Calculations on PdPtSi2 [R3m, #160] with PET-OMat-S (machine-learned potential) yield a bulk modulus B0 of 142 GPa. With SevenNet-l3i5 (machine-learned potential), we obtain for IrMn3 [P63/mmc, #194] (P = 2 GPa) a bulk modulus B0 of 325 GPa. With r2SCAN meta-GGA, we obtain for ordered Mg0.25Zn0.75Ni [P4/mmm, #123] a bulk modulus B0 of 147 GPa. With EAM (force field), we obtain for TaTiPtAl3 [P-3m1] (P-3m1 order with 62% unlike pairs) (remark: doubtful: it relaxed to a cell whose proportions differ from the given one's by over 8%) a bulk modulus B0 of 115 GPa.